Formula; Symmetry; Method; Compression modulus [GPa]
hexagonal yttrium vanadium boride (YVB4); P6/mmm; PBEsol; 224
orthorhombic hafnium tantalum silicide (HfTaSi); Ima2; PET-OMat-S (machine-learned potential); 171
orthorhombic intermetallic Hf3TaNi2; Fmm2; SevenNet-0 (machine-learned potential); 152
monoclinic barium strontium zinc oxide (BaSr2Zn3O6); C2; HSE06; 96
monoclinic scandium tin oxide (Sc2Sn2O7); C2/m; MACE-MPA-0 (machine-learned potential); 108
tetragonal intermetallic IrCu7; P4/mmm; PBEsol; 190
Ca2Zn2O2SeTe; P3m1; PBEsol; 61
ZrVP; I4/mmm; SevenNet-l3i5 (machine-learned potential); 181
trigonal sodium thorium arsenide (Na2ThAs2); P-3m1; PBEsol; 46
orthorhombic barium calcium sulfide (BaCa2S3); Immm; PET-OMAD-S (machine-learned potential); 46
monoclinic Al3Se2S2; C2/m; PBEsol; 66
cubic intermetallic La4Pd3PtBi4; P-43m; PBEsol; 82
orthorhombic tungsten titanium carbide (WTiC2); Amm2; PET-OMat-S (machine-learned potential); 276
trigonal MoZr2C2N; P-3m1; PBEsol; 280
cubic intermetallic TiFe2Pb; Fm-3m; LDA; 207
orthorhombic intermetallic ScIrCu; Cmcm; PBEsol; 160
triclinic SiCO4; P1; PBEsol; 68
tetragonal intermetallic MnRuAl; P4/nmm; HSE06; 234
Zr3Au3Cu2; P-62m; PBEsol; 148
rhombohedral Cd4SSeTe2; R3m; PBEsol; 47
HfTaInAl; P4mm; PET-OMat-S (machine-learned potential); 119
trigonal vanadium rhenium tungsten phosphide (V3Re2WP6); P-31m; PBEsol; 228
trigonal potassium strontium thallium chloride (KSrTlCl6); P312; PBEsol; 13
tetragonal scandium hafnium titanium phosphide (ScHfTi2P2); I4mm; PET-MAD-S 1.6 (machine-learned potential); 131